According to r2SCAN, the (101) face of orthorhombic CoMnSi (remark: on (101), next to Co and Mn) has an energy of H2's fragments side by side in r2SCAN of -0.91 eV.
At the r2SCAN level, the (111) face of WNbB2 (space group Amm2) (remark: on the WB side of (111), next to B, Nb and W) shows an energy of H2's fragments side by side in r2SCAN of -0.51 eV.
At the r2SCAN level, the (10-1) surface of Cu2CoO5 (space group C2/c) (remark: on (10−1), next to O) shows an energy of H2's fragments side by side in r2SCAN of -3.59 eV.
According to r2SCAN, the (010) face of GaY3O (space group Cmcm) (remark: on (010), next to Y) has an energy of H2's fragments side by side in r2SCAN of -2.17 eV.
According to r2SCAN, the (010) face of V2Li6O7 (space group C2/c) (remark: on (010), next to O and V) has an energy of H2's fragments side by side in r2SCAN of -1.64 eV.
According to r2SCAN, the (100) surface of Y6Fe2In (space group Immm) (remark: on (100), next to In and Y) has an energy of H2's fragments side by side in r2SCAN of -1.19 eV.
According to r2SCAN, the (110) face of Hf2NiN2 (space group I4/mmm) (remark: on (110), next to Hf and Ni) has an energy of H2's fragments side by side in r2SCAN of -0.83 eV.
At the r2SCAN level, the (001) face of Zr3Mg4 (space group I4/mmm) (remark: on the first side of (001), next to Mg and Zr) shows an energy of H2's fragments side by side in r2SCAN of -0.45 eV.